First-principles data

| formula | case | method | remark | result |
|---|---|---|---|---|
| amorphous InGaZnO_x (In/Ga/Zn molar ratio 5/1/3) | O atom (of a hydroxyl; neighbours Zn at 2.04 Å (which has 5 O), In at 2.13 Å (6 O), In at 2.47 Å (4 O); H at 0.985 Å; 0.98 Å from the defect) at interstitial H (charge -1; as a hydroxyl; nearest metals Zn at 2.4 Å, In at 2.5 Å, In at 2.6 Å, In at 2.9 Å and In at 3.1 Å) | r²SCAN | such values missed their lab check; a learned potential made the glass; it may ionize in a larger cell; metals trap two of the electrons, and in HSE06 such forms are almost never as stable as charge +1; includes a lasting rearrangement of the glass | ¹⁷O NMR quadrupolar coupling parameter C_Q -4.65 MHz; quadrupolar asymmetry 0.46 |
| amorphous InGaZnO₄ (a-InGaZnO₄) | O atom (bonded to 2 In and 2 Zn at 1.97 to 2.17 Å), quenched, defect-free, sample ID 4 | HSE06 on r²SCAN geometries | such values missed their lab check; a learned potential made the glass | ¹⁷O NMR quadrupolar coupling parameter C_Q 3.51 MHz |
| hydroxylated anatase TiO2(001), with 4.7 terminal OH per nm² | reaction O-H* + AlMe3 → O-AlMe2* + CH4 (first ligand exchange), 1.28 nm² cell | r²SCAN+rVV10 | - | net charge of the reacting H atom from Bader analysis of the transition state 0.53 e; net charge of the reacting Al atom from Bader analysis of the transition state 2.43 e; net charge of the reacting C atom from Bader analysis of the transition state -0.69 e |
| aqueous-phase [TiO(H₃SiO₄)₂(H₂O)₃] | distorted octahedral, singlet, ligand bound by 2 O, protonated at O ×6; ligand, in any protonation state: silicate | B3LYP-D4/C-PCM with no outer waters | - | harmonic frequency of the highest-energy normal mode 3823 cm-1 |
| m-ZrO₂(1̄11) hydroxylated with 4.5 bridging OH nm⁻² | (cyclopentadienyl)tris(dimethylamido)hafnium adsorbed, 1.33 nm² supercell | HSE06-D3(BJ)//r²SCAN+rVV10 | not checked against measurements; a lower, reacted state exists; includes a rearrangement of the surface | adsorption energy of the intact molecule, negative when bound -1.61 eV |
| initially bare TiN(111), ending in Ti, after replacing 1.1 N per nm² by 3 Cl each | 0.93 nm² surface cell | RPBE//r²SCAN+rVV10 | its electronic state is in doubt | electronic work function 4.12 eV; Φ(modified) − Φ(unmodified) -0.23 eV |
| amorphous InGaZnO_x (In/Ga/Zn molar ratio 3/1/2) | O atom (of a hydroxyl; neighbours Zn at 2.07 Å (which has 4 O), In at 2.12 Å (5 O); H at 0.981 Å; 0.98 Å from the defect) at interstitial H (charge +1; as a hydroxyl; nearest metals Zn at 2.4 Å, In at 2.7 Å, In at 2.7 Å, In at 2.7 Å and Ga at 3.4 Å) | LAK on r²SCAN geometries | such values missed their lab check; a learned potential made the glass | ¹⁷O NMR quadrupolar coupling parameter C_Q 6.08 MHz; quadrupolar asymmetry 0.87 |
| Cu₂O(100) with 5.6 bridging OH per 100 Å² (model for the native oxide on copper) | reaction O-[C6H11]* + Hf(NMe2)4 → O-Hf(NMe2)3* + [C6H11]NMe2 (Hf(NMe2)4 = tetrakis(dimethylamido)hafnium) at a full inhibitor layer of 3-hexyne (bound by hexyne + H* → C6H11*; 2.8 per nm²), less one molecule per cell,, 1.43 nm² supercell | rev-vdW-DF2//r²SCAN+rVV10 | not checked against measurements | ΔE, separated reactants → adsorbed products 0.85 eV |
| elementary step AlH(CH₃)₂* → Al(CH₃)₂* + H* over Al/Sc-terminated Al₃Sc(111) with 16.4 Al adatoms per nm² | surface cell area 1.16 nm² | RPBE//rev-vdW-DF2 | the barrier may be too high, as the path starts above the reactants' lowest state; counts from the reactant's rearranged layer; the clean surface was searched harder than the layer | ΔETS relative to the clean surface (gas-phase reference for both) 0.36 eV |
| Si(100)-(2×1):Cl with one Cl on each dimer atom | etch step (*Si)SiCl3 + Cl(g) → *Si• + SiCl4(g) (Cl• breaking the last Si-Si back bond; once the site has reacted with 2 Cl2; Ge in place of one of the site's Si neighbours), 1.18 nm² surface cell | transition-state theory on r²SCAN+rVV10 | this method missed its lab check on barriers; a lower path may exist; includes the strain of a crowded layer; semilocal DFT tends to lower or remove radicals' barriers; without the halogen atom's spin-orbit coupling | log10 of the rate per vacant site in s⁻¹ for barrier crossing from the gas phase, 1 Torr and 25 °C 2.8; log10 of the rate per vacant site in s⁻¹ for barrier crossing from the gas phase, 1 Torr and 250 °C 3.5; log10 of the rate per vacant site in s⁻¹ for barrier crossing from the gas phase, 1 Torr and 600 °C 3.9 |
| the reaction MoF6* + SiH3* → MoF5* + SiH3F* on Mo(110) | - | rev-vdW-DF2 | this method missed its lab check; an adsorbed state has a lower form, perhaps behind a barrier; only an estimate, as no saddle converged | ETS − EIS, with the reactants adsorbed separately as the initial state 1.29 eV |
| gas-phase dissociative ionization e⁻ + InHMeCl → InMeCl⁺ + H + 2 e⁻ | - | r²SCAN-D4//ωB97X-D3(BJ) | not checked against measurements | 0 K thermochemical limit for the reaction 9.80 eV |
| the gas-phase dissociative electron attachment e⁻ + TiCpBr3 → TiBr3 + Cp⁻ | - | ωB97M-V//ωB97X-D3(BJ) | not checked against measurements | 0 K thermochemical limit for the reaction 1.21 eV |
| OH adsorbed on Si-terminated CoSi2(111) precovered with 10.8 O per nm² | 1.12 nm² cell | rev-vdW-DF2 | this method missed its lab check on clean surfaces; the surface itself rearranges; the layer rearranges into a lower form than its reference; an adsorbed state may be short-lived; the layer has a lower arrangement that the search missed; may include a further rebuilding of the surface | E_f (vs. H₂O(g), H₂(g)) -1.81 eV; ΔΔE_ads vs. clean surface (positive = weaker binding) -1.11 eV |
| polar orthorhombic (Pca21) ZrO2 with Y on 6.25% of the cation sites, Ge on 3.12% of the cation sites and compensating vacancies on 1.56% of the O sites | stress-free, one quasi-random Zr29Y2GeO63 cell, lowest unconstrained path found for polarization reversal in 32 formula units | LDA | not checked against measurements | polarisation switching barrier 27.4 meV per formula unit |
| SiMe3Cl adsorbed on hydroxylated bixbyite Y2O3(111), with 3.1 bridging OH per nm² | coverage 0.52 per nm², intact | r²SCAN+rVV10 | not checked against measurements; at best metastable, as a reacted form is lower in r2SCAN+rVV10 | E_ads (negative for stable adsorption) -0.75 eV |